Computed values

monoclinic Mo3SSe5 in Cm, biaxially strained by +1.5% in the (001) plane / rev-vdW-DF2 / volume 21 Å³ per atom